compound, space group, system, theory, remark, result, experiment
MoReS3Te, Pmn21, "sheet, 2 layers", r2SCAN+D3(BJ), -, mean distance to the closest neighbouring atom 2.444 Å; distance between the outermost atomic planes 9.781 Å; mean interlayer distance 6.383 Å, -
L12 ScGa3, "Pm-3m, No. 221", "Zn_Ga, 1 out of 24", DFT-PBEsol, -, average DOS within approximately ±0.4 eV of the Fermi level 0.339 states/eV per atom, -
HMnCl3, -, 2D sheet, hybrid DFT (HSE06), -, theoretical largest energy gap near the Fermi level 4.703 eV; theoretical energy gap between occupied and unoccupied states 4.703 eV; maximum site-projected spin moment 4.579 μ_B, -
Hg5Se3Te2, "Imm2, No. 44", -, HSEsol, -, theoretical energy gap 0.00 eV, -
Ba2Cu3O5, Cmmm, "(100) surface, 7.9 Å film", DFT (r2SCAN), -, WF 4.02 eV, -
WPt8, "I4/mmm, No. 139", -, optPBE-vdW, doubtful: it includes the strain energy of another functional's geometry, ΔEf -0.18 eV per atom, -
(110)-oriented ScZrRuFe surface, "F-43m, No. 216", t_film = 4.5 Å, hybrid DFT (HSE06), doubtful: it includes the strain energy of another functional's geometry, surface formation energy 1.60 J/m², -
CdS, R3m, "neutral Cd vacancy (site 2 of 3), 24-atom cell", DFT-PBEsol, "doubtful: the moment doesn't fit the electron count, so bands are partly filled on this k-mesh", theoretical largest energy gap near the Fermi level 1.196 eV; theoretical energy gap between occupied and unoccupied states 0.000 eV, undoped CdS (P63mc): band gap 2.42 eV (bulk)
Sr2MnSi2O7, "P-421m, No. 113", "neutral Si_Mn, 48-atom simulation cell", DFT (r2SCAN), "doubtful: the moment doesn't fit the electron count, so bands are partly filled on this k-mesh", net μ_spin per cell 14.23 μ_B; maximum site-projected spin moment 4.207 μ_B, -
LaRu2Sb2, -, "(101)-cut slab, thickness: approx. 8 Å, indexing: ordered cell", DFT (r2SCAN), -, WF 4.53 eV, -
(101)-oriented MgHf2Ir3 surface, "P4/mmm, No. 123", t_film = 9.0 Å, DFT-PBEsol, -, surface formation energy 2.51 J/m², -
Pt2Ni, I4/mmm, "(100) surface, 5.4 Å film", DFT (r2SCAN), -, mean distance to the closest neighbouring atom 2.471 Å; film thickness measured between the outermost atomic centers 4.528 Å; minimum nearest-neighbour distance 2.292 Å, -